DFT results

When the reaction HfCp(OMe)3 → C8H13HfO3* + H* (by C-H scission; HfCp(OMe)3 = (cyclopentadienyl)trimethoxohafnium) at a full inhibitor layer of aniline (bound by aniline → C6H6N* + ½ H2; 2.7 per nm²), less one molecule per cell, on W(110) (clean surface) (lateral cell area: 1.48 nm²) is calculated with r²SCAN+rVV10 (remark: not checked against measurements; from a constrained structure, not a true saddle), the TS energy relative to separated reactants is -1.28 eV and the increase in TS energy caused by the inhibitor, relative to the uninhibited surface, each at its best site is 2.02 eV.
We ran transition-state theory on rev-vdW-DF2//r²SCAN+rVV10 on dicarbonyl(cyclopentadienyl)cobalt adsorbed on Cu(111) (clean surface) (0.88 nm² periodic slab, gas held at 10 Pa) (remark: this method missed its lab check on desorption; a structure isn't fully relaxed) and found that its log₁₀ of the equilibrium fractional surface coverage of the undissociated molecule at 250 °C, reactions excluded is -5.3.
We ran r²SCAN+rVV10 on the reaction MoOCl4 → MoOCl3* + Cl* on aminated monoclinic HfO2(001), with 3.8 bridging NH2 and 3.8 bridging OH per nm² (1.06 nm² cell) (remark: this method missed its lab check on barriers; the saddle may be that of another motion; the slab has a lower form) and found that its activation barrier from the adsorbed state is 0.04 eV and its TS energy relative to separated reactants is -1.29 eV.
When the reaction RuH(chd)(CO)2* + H2 → RuH(chd)(CO)(H2)* + CO on Si(100)-(2×1), with one H on each dimer atom, carrying the product of Ru(chd)(CO)3 → Ru(chd)(CO)2* + CO (1.18 nm² cell) is calculated with HSE06-D3(BJ)//r²SCAN+rVV10 (remark: not checked against measurements; an unconfirmed saddle; other bonds change too; the saddle may be that of another motion), the activation barrier from the adsorbed state is 1.69 eV and the TS energy relative to separated reactants is 1.61 eV.
We ran transition-state theory on rev-vdW-DF2//r²SCAN+rVV10 on the reaction Hf(NMe2)4 → Hf(NMe2)3* + NMe2* (Hf(NMe2)4 = tetrakis(dimethylamido)hafnium) at a full inhibitor layer of 1-octanethiol (bound by OctSH → C8H17S* + ½ H2; 5.7 per nm²) on bare Ru(0001) (1.57 nm² cell, gas at 10 Pa) (remark: not checked against measurements; from a constrained structure, not a true saddle; with estimated vibrations) and found that its lg(k/s⁻¹) for the reaction starting from the adsorbed state, 250 °C is -91.4.
When the reaction O-[C3H9Si]* + MoO2(acac)2 → O-MoO(acac)2(O[C3H9Si])* (MoO2(acac)2 = bis(acetylacetonato)dioxomolybdenum) at a full inhibitor layer of (dimethylamino)trimethylsilane (bound by SiMe3(NMe2) + H* → SiC3H9* + C2H7N; 2.7 per nm²), less one molecule per cell, on a-Al2O3 (7.2 OH/nm²) (lateral cell area: 1.11 nm²) is calculated with ωB97M-V//r²SCAN+rVV10 (remark: not checked against measurements; an unconfirmed saddle; one patch of a glass that a learned potential made; the slab has a lower form), the TS energy relative to separated reactants is 0.94 eV.
We ran r²SCAN+rVV10 on HfCl4 adsorbed on Si0.5Ge0.5(100) surface in which each Si–Ge dimer has OH on Si and H on Ge, with the OH alternating between the two sides of the row (lateral cell area: 1.22 nm²) (remark: one random arrangement of the alloy) and found that its closest Hf···O contact, Hf of the molecule to O of the surface is 2.26 Å and its closest Cl···H contact, Cl of the molecule to H of the surface is 2.32 Å.
When the reaction MoO2Cl* + H2 → MoHOCl(OH)* on wurtzite CoO(0001) with 5.7 bridging OH per nm² (a model of cobalt's native oxide), carrying the product of MoO2Cl2 → MoO2Cl* + Cl* (lateral cell area: 1.40 nm²) is calculated with optB88-vdW//r²SCAN+rVV10 (remark: not checked against measurements; other bonds change too; this method nearly closes the oxide's gap), the activation barrier from the adsorbed state is 1.57 eV, the TS energy relative to separated reactants is 1.49 eV and the reaction energy to the adsorbed products, relative to the separated reactants is 0.25 eV.